Computed values

Calculations on Cd3HgSTe3 (P3m1) with SevenNet-0 (machine-learned potential) yield a shear modulus (Hill average) of 8.84 GPa, a Young's modulus (Hill average) of 24.43 GPa, an elastic constant C11 of 45.26 GPa, an elastic constant C12 of 30.33 GPa, an elastic constant C13 of 26.77 GPa and an elastic constant C33 of 52.98 GPa. With Stillinger-Weber (force field), we obtain for Zn4CdS3Se2 (Cm) a shear modulus (Hill average) of 34.85 GPa, a Young's modulus (Hill average) of 90.89 GPa, a highest zone-centre vibration of the computed cell of 450.9 cm⁻¹ and an energy of mixing from Cd5S3Se2 and Zn5S3Se2 in the Cm structure of 10.68 meV/atom.